First-principles data

At the PBEsol on HSE06 geometries level, Zn-site Mn (MnZn) in wurtzite zinc(II) oxide (charge +1, spin 2, about Cs symmetry, nucleus: Zn with 4 O at 1.95 to 2.02 Å, 3.26 Å from the atom with the most spin, mean of 2 alike) (remark: the isotropic part lacks core polarization) shows an isotropic ⁶⁷Zn hyperfine coupling a of 3.18 MHz and an axial ⁶⁷Zn hyperfine coupling b (A∥ = a + 2b) of 0.25 MHz.

At the PBEsol level, Sn diffusing interstitially in β-trisilicon tetranitride (path: the lowest for long-range travel along one line, charge 0) (remark: not checked against measurements) shows a migration barrier of 0.08 eV, a migration volume (positive if pressure raises the barrier) of -0.5 Å³, a slope of the migration barrier with tensile biaxial strain in the (001) plane of -10 meV/% and a slope of the migration barrier with tensile strain under uniaxial stress along [100] of -3 meV/%.

According to HSE06, Zr4NiP in P4/mcc (geometry optimized at the r²SCAN level) has a mean Fermi velocity of 3.33 ×10⁵ m/s.

According to rev-vdW-DF2, the reaction Ti(CH3CH(CH3)O)4* + H* → Ti(CH3CH(CH3)O)3* + CH3CH(CH3)OH* on Al-terminated Al3Ti(110) (remark: this method missed its lab check; the saddle is only one stage's, and another may be higher; DFT didn't follow the whole path) has an activation barrier from the separately adsorbed reactants of 1.92 eV.

At the optB88-vdW//r2SCAN+rVV10 level, the reaction O-H* + MoCl5 → O-MoCl4* + HCl at a full inhibitor layer of aniline (bound by aniline + OH* → C6H6N* + H2O; 2.3 per nm²), less one molecule per cell, on hydroxylated monoclinic ZrO2(-111), with 4.5 bridging OH per nm² (1.33 nm² cell) (remark: not checked against measurements) shows a reaction energy (from the separated reactants to the adsorbed products) of -2.79 eV and a reaction energy (from the separated reactants to the separated products) of -2.22 eV.

At the scalar-relativistic LDA level, an isolated neutral O–Re atom pair (lowest state found, referenced to the free atoms) (remark: not checked against measurements; lacks spin-orbit coupling, which matters here) shows an interaction energy (0.8 Å apart) of 142.0 eV, an interaction energy (0.9 Å apart) of 77.85 eV, an interaction energy (1 Å apart) of 41.50 eV, an interaction energy (1.1 Å apart) of 19.76 eV, an interaction energy (1.2 Å apart) of 6.726 eV and an interaction energy (1.3 Å apart) of -0.847 eV.

According to HSE06 on r2SCAN+rVV10 geometries, P21/c HfO2 with 12.5% Si on the cation sublattice in a layered arrangement that sequentially fills neighboring cation planes normal to the polar-phase a axis (Hf28Si4O64 cell at its equilibrium lattice parameters) (remark: not checked against measurements) has a highest filled level relative to the polar Pca21 phase's (aligned at the anions) of 0.17 eV and a lowest empty level relative to the polar Pca21 phase's (aligned at the anions) of -0.10 eV.

According to ωB97M-V//ωB97X-D3(BJ), the gas-phase negative-ion formation process ScF + e⁻ → F⁻ + Sc (remark: not checked against measurements; spin-contaminated) has a thermochemical threshold energy at 0 K of 2.77 eV.

At the CCSD(T)//ωB97X-D3(BJ) level, the gas-phase reaction HN(CH3)2 + cyclo[CH2SiH2CH2SiH2] → CH3N(CH3)SiH2CH2SiH2CH3 (second reactant: a molecular model of a carbosilane ring of two Si; surface modeled: a low-k organosilicate) (remark: not checked against measurements) shows a reaction enthalpy at 298 K of -136.5 kJ/mol.

At the PBE0-D3(BJ)//ωB97X-D3(BJ) level, TiCl3I → TiCl2I + Cl (gas phase) (remark: not checked against measurements) shows a bond dissociation energy at 0 K of 3.80 eV.

At the B3LYP-D4/C-PCM with 12 explicit outer waters level, aqueous [Zn(C3H4N2)(OH)(H2O)3]⁺ (trigonal bipyramidal, singlet, ligand bound by 1 ring N, protonated at ring N; ligand, in any protonation state: imidazole) shows a mean bond length from Zn to the ligand's ring N of 2.026 Å, a mean bond length from Zn to hydroxide of 1.954 Å, a mean bond length from Zn to water of 2.179 Å, a number of hydrogen bonds donated to the outer waters of 7 and a number of hydrogen bonds accepted from the outer waters of 3.

According to LAK on r2SCAN geometries, an O atom (bonded to 2 In and 1 Zn; 3.51 Å from the defect) at interstitial H (charge +1; as a hydroxyl; nearest metals Ga at 2.3 Å, Zn at 2.4 Å, Ga at 2.5 Å, Zn at 2.7 Å and Ga at 2.9 Å) in a-InGaZnO (In:Ga:Zn = 1:2:1) (remark: such values missed their lab check; a learned potential made the glass) has a quadrupole coupling C_Q of ¹⁷O of 2.96 MHz.

According to LDA, charge-compensated Gd-doped tetragonal ZrO2 (P42/nmc) with Gd on 6.25% of cation sites and vacancies on 1.56% of O sites (in-plane lattice fixed to the polar phase's (111) plane at -3% biaxial strain, most stable orientation of this phase, one Zr30Gd2O63 special quasirandom structure) (remark: not checked against measurements) has a mean optical permittivity of 5.49.

At the scalar-relativistic LDA level, an isolated pair of neutral Ca and Xe atoms (lowest electronic state found, relative to the separate atoms) (remark: not checked against measurements) shows an interaction energy (1.2 Å apart) of 92.79 eV, an interaction energy (1.3 Å apart) of 66.16 eV, an interaction energy (1.4 Å apart) of 48.05 eV, an interaction energy (1.5 Å apart) of 34.58 eV, an interaction energy (1.6 Å apart) of 24.83 eV and an interaction energy (1.8 Å apart) of 12.84 eV.

According to RPBE on r2SCAN geometries, Cu_Ru substitutional defect in amorphous Ru37Ta37N26 (site-averaged) (remark: not checked against measurements; a learned potential made the glass; only 1 site gave a value; sites were chosen for an easy hop of the host's atom) has a binding energy to a neighbouring Ru vacancy (positive if they attract) of 0.20 eV and an activation energy of the vacancy hop relative to Ru's own (barrier difference less binding) of -1.07 eV.

At the harmonic transition-state theory on rev-vdW-DF2 level, SiHCl3_ad → SiCl3_ad + H_ad on TiSi2(021) (C49 phase, Si termination, axes b > c > a) (remark: this method missed its lab check on barriers) shows a log10 of the forward rate constant in s⁻¹ (200 °C) of 10.4, a log10 of the forward rate constant in s⁻¹ (300 °C) of 10.7, a log10 of the forward rate constant in s⁻¹ (400 °C) of 10.9, a log10 of the backward rate constant in s⁻¹ (300 °C, per site at unit coverages) of 3.2 and a log10 of the reaction probability per collision from the gas (300 °C) of -2.6.

According to B3LYP-D4/C-PCM with 12 explicit outer waters, the [WO(O2)2(OH)(H2O)]⁻ anion in water (pentagonal bipyramidal, singlet, ligand bound by 4 O; ligand, in any protonation state: peroxide) has a mean bond length from W to the ligand's O of 1.984 Å, a mean bond length from W to oxo of 1.717 Å, a mean bond length from W to hydroxide of 1.963 Å, a mean bond length from W to water of 2.332 Å, a number of hydrogen bonds donated to the outer waters of 3 and a number of hydrogen bonds accepted from the outer waters of 8.

According to r2SCAN, an In atom (bonded to 6 O; to 7 O without the defect; 2.64 Å from the defect) at an O vacancy (charge 0; the missing O was bonded to 4 In; nearest metals In at 1.9 Å, In at 2.1 Å, In at 2.2 Å, In at 2.6 Å and In at 3.6 Å) in amorphous In-Ga oxide (In:Ga = 2:1) (remark: not checked against measurements; a learned potential made the glass; it may ionize in a larger cell; with the core hole its sign may differ) has an initial-state In 1s binding-energy shift (relative to its element's mean in the defect-free film) of 0.17 eV and an initial-state In 1s binding-energy shift (relative to the same atom without the defect) of -0.04 eV.

According to transition-state theory on optB88-vdW//r2SCAN+rVV10, the reaction HfCp2Cl2 → C10H9Cl2Hf* + H* (by C-H scission; HfCp2Cl2 = dichlorobis(cyclopentadienyl)hafnium) at a full inhibitor layer of aniline (bound by aniline → C6H6N* + ½ H2; 1.9 per nm²) on clean (0001) facet of Ru (A = 1.57 nm², P = 10 Pa) (remark: not checked against measurements; assumes that the H is carried off; with estimated vibrations) has a log10 of the net rate per site in s⁻¹, ignoring competing reactions (150 °C) of 4.0, a log10 of the net rate per site in s⁻¹, ignoring competing reactions (250 °C) of 3.4 and a log10 of the net rate per site in s⁻¹, ignoring competing reactions (350 °C) of 2.7.

According to r2SCAN with half a core hole, an O atom (neighbours Zn at 1.94 Å (which has 4 O), In at 2.07 Å (6 O), In at 2.14 Å (5 O)) in a-InGaZnO (In:Ga:Zn = 3:1:1) (pristine structure from quench run 1, 1 eV line broadening, absolute energy scale set by the measured peak of ZnO) (remark: not checked against measurements; a learned potential made the glass) has a peak cross-section of the O K-edge absorption (1st of 3 peaks) of 1.21 Mb, a peak cross-section of the O K-edge absorption (2nd of 3 peaks) of 0.85 Mb and a peak cross-section of the O K-edge absorption (3rd of 3 peaks) of 0.64 Mb.

At the LAK on r2SCAN geometries level, an O atom (bonded to 2 In and 1 Ga; 2.52 Å from the defect) at an O vacancy holding one H (charge -1; as H on metal; the missing O was bonded to 1 In and 2 Ga; nearest metals Ga at 1.7 Å, Ga at 1.9 Å, In at 2.0 Å, In at 3.2 Å and Ga at 3.2 Å) in amorphous In-Ga oxide (In:Ga = 3:1) (remark: such values missed their lab check; a learned potential made the glass; it may ionize in a larger cell; metals trap two of the electrons, and in HSE06 such forms are almost never as stable as charge +1) shows a quadrupole coupling C_Q of ¹⁷O of 4.72 MHz.

According to PBE0-D3(BJ)//ωB97X-D3(BJ), the ionizing electron–CHF2CH2 collision in the gas phase that yields the CHF2 cation, a neutral CH2 fragment and 2 free electrons (parent molecule: 2,2-difluoroethyl radical) (remark: not checked against measurements) has a thermochemical threshold energy at 0 K of 13.09 eV.

According to PBE0-D3(BJ) on r2SCAN+rVV10 geometries, the reaction Na-O + H2O → Na-OH + H-O of one molecule with one Na-O bond in Na2Si2O5 in the amorphous state (one site picked for a low TS, d(Na–O) = 2.48 Å, CN(attacked Na) = 4 O, CN(leaving O) = 1 Si + 3 Na, angles to the bond at O = 96°, 120°, 121°) (remark: a learned potential made the glass; leaves out any barrier to the bond's final parting) has a computed gap of the cell at Γ (at the transition state) of 6.10 eV.

According to scalar-relativistic r2SCAN, an isolated neutral Ru–Pd atom pair (spin-polarized (unrestricted), lowest state found) has a net number of unpaired spins (1.5 Å apart) of 2, a net number of unpaired spins (1.6 Å apart) of 2, a net number of unpaired spins (1.8 Å apart) of 4, a net number of unpaired spins (2 Å apart) of 4 and a net number of unpaired spins (2.2 Å apart) of 4.